Computed values

## elementary step cyclo[CCHCH(O)CHCHCH]* + O* -> cyclo[CCCH(O)CHCHCH]* + OH* on the Ir(211) surface
r2SCAN+rVV10//rev-vdW-DF2 results
remark: not checked against measurements
reaction energy with each species adsorbed separately: -0.25 eV

## MoSi<sub>2</sub>(10-11) surface reaction SiH<sub>3</sub>Cl* → SiH<sub>2</sub>Cl* + H* (hexagonal crystal structure, Si-terminated slab)
optB88-vdW//rev-vdW-DF2 results
remark: not checked against measurements; a pose with a barely broken bond is lower
reaction energy with each species adsorbed separately: -0.67 eV